We ran RPBE//rev-vdW-DF2 on the surface reaction CH3OH_ads → CH3O_ads + H_ads on HfN(100), Hf/N termination (remark: not checked against measurements) and found that its ΔE of reaction with adsorbates at infinite separation is -1.59 eV.
We ran r²SCAN on Mo substituting for Ni at the coincidence interface of NiAl(110) with bcc Ta(110) (one solute atom per 0.70 nm², matched at 2:3 surface cells, rotated by 0°, Ta strained by 0.1% and 0.1%) (remark: this method missed its lab check; an idealized interface, with no sites tried inside the Ta; the conductor would break within itself first) and found that its Rice-Wang strengthening energy per solute atom (positive = strengthening, negative = embrittling), solute remaining on the NiAl surface is 0.57 eV and its solute effect on work of separation, ΔW_sep per unit area, solute on the NiAl cleavage surface is 0.13 J m⁻².
When a nitrogen substitutional paired with the hydrogen interstitial (N_C–H_i) in cubic diamond (C) (trigonal C_3v center, charge q = +1) is calculated with RPBE at r2SCAN's lattice, the d(H–N) at the defect is 1.089 Å.
When a freestanding (101) thin film (t = 3.09 nm) of Os2Al3 (space group I4/mmm, No. 139) (51-layer slab, Al-terminated on both sides, outermost Al–Al interlayer spacing 0.59 Å before relaxation, transport along [1-1-1] at 300 K) is calculated with r²SCAN (remark: not checked against measurements; magnetic here, unlike the bulk, perhaps spuriously; functionals differ widely on its moments), the ballistic Landauer conductance per width is 7.45 G₀/nm, the conductance per unit cross-section in the ballistic limit is 0.187 ×10¹⁵ S/m², the specific ballistic conductance (G/A) divided by its bulk value is 0.622, the conductivity relative to bulk at the same constant relaxation time is 0.456 and the majority-spin fraction of the ballistic conductance is 51 %.
When the aqueous conversion of [Hf(C6H4O2)2(H2O)3] (distorted pentagonal bipyramidal, singlet, ligand bound by 4 phenolic O) to [Hf(C6H4O2)(C6H5O2)(OH)(H2O)2] (pentagonal bipyramidal, singlet, ligand bound by 3 phenolic O and 1 phenolic OH, protonated at coordinated phenolic O) (balanced by liquid water; ligand, in any protonation state: catecholate) is calculated with PBE0-D3(BJ)/SMD//B3LYP-D4 with no outer waters (remark: not checked against measurements), the Gibbs energy change under standard-state conditions at 25 °C is 4.4 kJ mol⁻¹.
When a boron-for-gallium substitution paired with an iron-for-gallium substitution (B_Ga–Fe_Ga) in wurtzite GaN (space group P63mc, No. 186) (most stable configuration of each charge state) is calculated with DD-r2SCAN (remark: not checked against measurements), the lowest principal value of the defect elastic dipole, q = -1, Fermi energy at the valence-band maximum (expansion positive) is -15.9 eV, the elastic dipole P_mid (intermediate eigenvalue, positive for outward expansion of the crystal), charge -1, E_F = VBM is -11.8 eV and the largest principal elastic dipole component, q = -1, Fermi level referenced to and set at the VBM (positive sign for lattice dilation) is -11.5 eV.
We ran B3LYP-D4/C-PCM on the second transition state in the aqueous cleavage of the Si-N bond of Si(OH)3-NHSi(CH3)3 (a cluster model of SiCN) by HF with H3O⁺ (3 further explicit waters, etchant at 1 mol/L, its parts already together, associative path; at this point: Si-N breaks) and found that its Si–N_LG distance (LG: leaving group) is 2.769 Å and its imaginary frequency (absolute value) is 87 cm⁻¹.
When interstitial H in amorphous In2O3 (in cells of 150 atoms) (per-site values, averaged) is calculated with HSE06 (relaxed in HSE06) (remark: a learned potential made the glass; not checked against measurements; some of its traps are shallow in r2SCAN, and may ionise in a larger cell), the energy of a hydroxyl with two nearby trapped electrons relative to the hydride in charge state -1 is -0.31 eV.
When SiH2(NEt2)2 adsorbed on bare β-Ga2O3(010) (molecular adsorption, coverage 0.49 nm⁻²) is calculated with r2SCAN+rVV10 (remark: partly dissociated, with a bond stretched by over 18%; the surface is metastable, as it has a lower form; at best metastable, as a reacted form is lower in r2SCAN+rVV10), the net Bader charge of the adsorbate is 0.54 e and the adsorption-induced vacuum level shift is -0.87 eV.
We ran BEEF-vdW on rescaled rev-vdW-DF2 geometries on Zn in place of one Ti atom 0.2 Å below the TiN(100) surface (remark: the same calculation in rev-vdW-DF2 missed its lab check on pure metals; run without spin, though it may be magnetic) and found that its energy to replace one titanium atom with zinc using the elemental solids as reservoirs is 3.45 eV and its energy of the impurity at this site relative to the same kind of site 4.2 Å deep (negative means more stable here) is -0.55 eV.
We ran HSE06 on a vacant silicon site paired with the hydrogen interstitial (Va_Si–H_i) in β-Si3N4 (space group P63/m, No. 176) (N↑ − N↓ equivalent to 0 μB at q = -1 and 1 μB at q = -2, higher-lying local minimum at q = -1) (remark: a lower electronic state was found; one charge is never the lowest (negative U); such energies were too low in their lab check) and found that its E_em for electron capture at q = -1 (vertical, if radiative) is 4.68 eV, its vertical photoionisation energy for electron release from charge state -2 is 5.51 eV, its vertical emission energy for radiative hole capture at charge state -2 is 0.26 eV and its vertical photoionisation energy for hole release from charge state -1 is 1.08 eV.
We ran r2SCAN with HSE06 band edges on a silver-for-aluminum substitution (Ag_Al) in luzonite Ga0.75Al0.25As (space group P-43m, No. 215) (ordered alloy, under the most favorable growth conditions for the defect, Δμ_Ag = 0 eV and Δμ_Al = -1.25 eV relative to the elemental phases) (remark: not converged with the cell's size; not checked against measurements) and found that its defect formation energy of the +1 charge state for E_F at the valence band edge is 1.86 eV.
We ran r²SCAN on a Ga atom (bonded to 4 O; 2.94 Å from the defect) at an O vacancy with one H 4.3 Å away (charge -1; as H on metal; the missing O was bonded to 1 In and 2 Ga; the metals nearest to the vacant site are Ga at 1.6 Å, Ga at 1.7 Å, In at 1.8 Å, Ga at 2.7 Å and Ga at 4.2 Å) in amorphous In-Ga-O with In:Ga = 1:1 (remark: such values missed their lab check; a learned potential made the glass; metals trap two of the electrons, and in HSE06 such forms are almost never as stable as charge +1) and found that its C_Q(⁷¹Ga) is 9.7 MHz and its quadrupolar asymmetry is 0.31.
When a freestanding (110) thin film (t = 1.06 nm) of OsAl (space group Pm-3m, No. 221) (number of atomic layers N = 5) is calculated with PBEsol on rescaled r2SCAN geometries (remark: this method missed its lab check on elements' work functions), the Φ is 4.98 eV.
We ran PBE0-D3(BJ)//ωB97X-D3(BJ) on the gas-phase proton-transfer reaction Pt(NH2)F5 + NH3 → Pt(NH2)2F4 + HF (remark: the same calculation in ωB97M-V missed its lab check on transition metals' reaction enthalpies; spin-contaminated; a species has a lower, rearranged form; strong spin-orbit coupling is left out) and found that its enthalpy change of the reaction at 298 K is -119.4 kJ mol⁻¹.
We ran PBEsol ΔSCF on r2SCAN+rVV10 geometries on a Si atom (in Cl3Si; bonded to 3 Cl, and to 2 Ru of the surface) of the adsorbed product of the step Si2Cl6 → SiCl3* + SiCl3* (SiCl3 = trichlorosilyl) on Ru(0001)-p(2×2)-O (θ = 1/4, hcp sites) (coverage = 0.99/nm2) (remark: not checked against measurements; the product may have lower forms) and found that its Si 2p3/2 binding energy shift with respect to Si bound to 3 Cl and another Si in gaseous Si2Cl6 (adsorbate-free surface's work function added) is -2.17 eV.
We ran r²SCAN on an added fluorine atom in amorphous W2C (individual cell, highest-lying saddle on the easiest path for long-range transport, local environment: W at 1.98, 2.07, 2.11 Å) (remark: a learned potential made the glass) and found that its F imaginary frequency, lowest of 3 modes, frozen-host approximation is 80 cm⁻¹, its frozen-host F vibrational frequency ν_2 (second of three in ascending order) is 444 cm⁻¹ and its ν_max of the three F modes (host fixed) is 623 cm⁻¹.
When the surface reaction SiH2I2_ad → SiHI2_ad + H_ad on Si-terminated NbSi2(10-12) in the presence of 5.2 coadsorbed I per nm² (slab cell with a surface area of 1.53 nm²) is calculated with optB88-vdW//rev-vdW-DF2 (remark: the same calculation in rev-vdW-DF2 missed its lab check on clean surfaces' barriers; the surface itself rearranges; any barrier to entering the layer is left out), the energy of the activated complex relative to the reactant in the gas phase is -0.07 eV.
When the reaction PH3(g) + Cl* → PH2* + HCl(g) (exchange with a surface group; the two bonds swap partners) at a surface Ge atom on chlorine-terminated Ge(111) surface (in-plane supercell area 1.25 nm²) is calculated with RPBE//r2SCAN+rVV10 (remark: not checked against measurements; a higher saddle may lie on the way; the saddle covers only a later part of the step; the saddle covers only part of the step), the reverse activation energy from the adsorbed products is 1.91 eV.
We ran r²SCAN on an O atom (bonded to 2 In and 1 Ga; to 2 In and 2 Ga without the defect; 3.07 Å from the defect) at interstitial H (charge -1; as a hydroxyl; nearest metals Ga at 2.4 Å, In at 2.5 Å, In at 2.7 Å, In at 2.7 Å and In at 2.8 Å) in amorphous In-Ga-O with In:Ga = 2:1 (remark: not checked against measurements; a learned potential made the glass; metals trap two of the electrons, and in HSE06 such forms are almost never as stable as charge +1; without the cell's charged background, about 0.2 eV higher per unit of positive charge; with the core hole its sign may differ) and found that its initial-state oxygen 1s core-electron binding energy minus its mean value in the film without defects is 0.02 eV and its change in the atom's initial-state O 1s binding energy on introducing the defect is -0.30 eV.
We ran r2SCAN ΔSCF on r2SCAN+rVV10 geometries on a surface O atom (bonded to 4 La; 1.1 Å below the adsorbate-free surface's top heavy atom) beside reacted H2S (split into SH (on La) and H (on O)) on bare hexagonal La2O3(0001) (coverage 0.83 per nm²) (remark: its lab check passed, but had no case like this; the substrate's O line converged slowly; other products may be lower) and found that its initial-state contribution to the O 1s core-level shift relative to the substrate peak is -0.34 eV.
When a niobium-for-hafnium substitution paired with a tin-for-hafnium substitution (Nb_Hf–Sn_Hf) in monoclinic HfO2 (space group P21/c, No. 14) (charge 0, spin 1/2, about C1 symmetry, nucleus: Nb with 7 O at 1.98 to 2.27 Å, part of the defect and with the most spin) is calculated with HSE06 (remark: not checked against measurements), the C_Q(⁹³Nb) is 125 MHz and the η_EFG is 0.31.
When HCOOH* → HCO* + OH* on CO/Ir(111) (CO precoverage = 7.8 nm⁻²) (slab cell with a surface area of 1.03 nm²) is calculated with RPBE//rev-vdW-DF2 (remark: not checked against measurements; the layer rearranges into a higher form than its reference, and a lower one may exist), the ΔE of reaction with adsorbates at infinite separation is 0.71 eV.
When the band of the O-H stretch of hydrogen-bonded OH bonded to two Zn (one mode per cell) at the reacting site after the step O-H* + WF6 → O-WF5* + HF on a-InGaZnO4 with 6.9 surface OH sites per nm² (1.2 nm² per periodic cell) is calculated with rev-vdW-DF2 (remark: one small patch, and a learned potential made the glass; the product may have lower forms), the average bond length for the stretching mode is 0.979 Å.